r2SCAN+rVV10 predicts that the (100) surface of HgZn3Se4 (Pmn21) has a γ_surf of 0.4 J/m2.
Boltzmann equation in the hybrid HSE06 predicts that InGaTe (P3m1) has a mean relative phonon linewidth at 300 K (HSE06) of 11.1 %.
HSE06 predicts that KNbS2 (P63/mmc) has a theoretical smallest valence-to-conduction band separation at the same k-point of 1.65 eV.
r2SCAN predicts that Sc2GeN (P63/mmc) has a magnetization M of 0.0 μB/atom.